Simulation summary

We ran GGA-PBE on an isolated sheet of BiSc3Se2S4 and found that its mean nearest-neighbour (NN) spacing is 2.596 Å, its vertical distance between the top and bottom atoms is 6.261 Å, its lattice parameter a is 3.865 Å, its cell length b is 6.750 Å and its mean S–neighbor distance (3 nearest neighbors) is 2.554 Å.

We ran DFT-LDA on RuGe (Pm-3m) and found that its average volume per atom is 13 Å^3/atom.

We ran PET-OMat-S (machine-learned potential) on a neutral Sb monovacancy (site 2 of 3) in La2MnSb4 (P-4m2) (28-site supercell, all Δμ = 0 relative to the elemental phases) and found that its ΔEf is 1.3 eV.

When a neutral Si vacancy in diamond cubic Si (Fd-3m) (32-atom cell, from the pure elements) is calculated with GGA-PBE, the ΔEf is 3.7 eV. As measured, Si (Fd-3m) has a vacancy formation energy of 3.6 eV (error 0.2 eV).

When Ru2Pt (C2/m) is calculated with GGA-PBEsol, the shortest interatomic contact is 2.570 Å.

When a substitutional Pb impurity at the In site in GaInO3 (R3c) (dopant: Pb, 25%) is calculated with GGA-PBEsol (remark: doubtful: the moment doesn't fit the electron count, so bands are partly filled on this k-mesh), the net magnetic moment of the simulation cell (spin only) is 0.873 μ_B and the maximum site-projected spin moment is 0.189 μ_B.

We ran r2SCAN meta-GGA on a neutral Ti monovacancy (site 2 of 2) in HfZrTi2O8 (I-4) (24 atoms per supercell) and found that its net magnetic moment of the simulation cell (spin only) is 4 μ_B and its maximum site-projected spin moment is 0.713 μ_B.

We ran GGA-PBEsol on GaAl4Sb5 (R3m) and found that its E_f is -0.1 eV/atom.

When a substitutional Bi impurity at the Sn site in LiNbO3-type manganese metastannate (substitution level 1/8) is calculated with PW91 (remark: doubtful: it includes the strain energy of another functional's geometry), the substitutional energy is 1.4 eV.

When the (110) surface plane of SnSeS (Imma) (d_slab = 8.1 Å) is calculated with DFT-LDA, the conduction band minimum below the vacuum level is 5.5 eV.

When the (111) surface plane of atokite (Pd3Sn) (d_slab = 9.2 Å) is calculated with DFT-LDA (remark: doubtful: it includes the strain energy of another functional's geometry), the E_surf is 1.6 J m⁻².

When a substitutional As impurity at the Se site in HfZr2S5Se (P3m1) (substitution level 1/4) is calculated with HSE06 hybrid DFT, the calculated HOMO-LUMO energy gap ΔEHL is 0.000 eV.

We ran r2SCAN meta-GGA on Al12Sb3PAs8 (Cm) (remark: doubtful: it includes the strain energy of another functional's geometry) and found that its formation energy referenced to the Imm2 phases of Al3PAs2 and Al3SbAs2 is 7.061 meV/atom.

When a substitutional Zn impurity at the In site in PtInGa (F-43m) (substitution level 1/8) is calculated with GGA-PBEsol, the electronic DOS in a window of about ±0.4 eV centered on the Fermi energy is 0.423 states/eV per atom.

We ran r2SCAN meta-GGA on a substitutional W impurity at the Mo site in KMo3S3 (P63/m) (substitution level 1/12) (remark: doubtful: it includes the strain energy of another functional's geometry) and found that its substitutional energy is 0.5 eV.

We ran GGA-PBE on a substitutional Si impurity at the B site in boron nitride (BN) (I-4m2) (biaxial ε∥ = -2% on (001), 12.5% Si) and found that its lattice parameter a is 2.511 Å, its unit-cell edge length c is 3.822 Å, its average distance from the impurity site to the 4 nearest atoms is 1.679 Å and its change in average atomic volume is 4.624 %.